crystal & system & theory & remark & ΔBE(O 1s) vs. the interior mean of defect-free amorphous Al₂O₃ [eV] & O 1s initial-state shift with respect to the average binding energy in the interior of the amorphous Al₂O₃ without the defect [eV] & core-hole relaxation contribution to the O 1s chemical shift vs. the defect-free a-Al₂O₃ interior average [eV] \\
\hline
amorphous Al2O3 on amorphous InGa3Zn2O8 & O atom (bonded to 3 Al at 1.77 to 1.86 Å; 3.3 Å from the defect's centre; 2.4 Å into the amorphous Al2O3 from the interface) at an O vacancy with added 2 H (charge +2; 0.9 Å into the amorphous InGa3Zn2O8 from the interface) in a stack & PBEsol ΔSCF on HSE06 geometries & atoms' shifts narrowly missed their lab check; one small model of the interface; includes a wider rearrangement of the stack & 1.25 & 1.17 & 0.08 \\